First-principles data

Task: estimate the r²SCAN + one-dimensional multiphonon theory with HSE06 coupling result for germanium at the cadmium position in cubic CdTe (total spin moment of 0 μB in the +2 charge state and 1 μB in the +1 charge state) (remark: from an extrapolated curve; other routes probably dominate; such values missed their lab check badly, and real capture can be far faster).
Answer: direct non-radiative multiphonon capture cross-section for electrons at room temperature, defect initially in charge state +2 1.1e-16 cm²